First-principles data

PdPtCu4 (F-43m) by r2SCAN meta-GGA → spectral position of the reflectivity minimum 390 nm, reflectance at the local minimum of the reflection spectrum 54 %
C12H14N2O2S (P21) by r2SCAN+rVV10 → DOS effective mass m_d* of the conduction band 3.1 m0, effective DOS N_c (T = 300 K) 1.4e+20 cm^-3, ΔE to next CB 0.32 eV, hole effective mass m_h* 13 m0, m_dh* 14 m0, N_V (300 K) 1.3e+21 cm^-3
SrGdAgS3 (C2/m) by r2SCAN meta-GGA → energy above the ground-state hull 0.0 meV/atom, cohesive energy per atom 4.78 eV atom⁻¹, ρ 5.26 g/cm3
strontium cobaltite (Cmc21) by r2SCAN+U → normalized volume derivative of the magnetic moment, (V/M)(dM/dV) 0.35, bulk modulus (K) 127 GPa
Pd5Zn (C2/m) by r2SCAN meta-GGA → average interband ε₂ between 800 and 2500 nm 49
ScMgNiRh (F-43m) by r2SCAN meta-GGA → mean Bader charge on scandium atoms 1.53 e, mean Bader charge on magnesium atoms 1.56 e, mean Bader charge on nickel atoms -1.16 e, mean Bader charge on rhodium atoms -1.94 e
CaMnIrSi2 (I-4m2) by r2SCAN meta-GGA → abs(m_spin) on Mn (SOC) 2.94 μB, total m_s (with SOC) 2.70 μB per formula unit
LaAcS3 (Pnma) by r2SCAN+rVV10 → average QTAIM atomic volume of La 21.0 Å3, average QTAIM atomic volume of Ac 23.7 Å3, average QTAIM atomic volume of S 29.0 Å3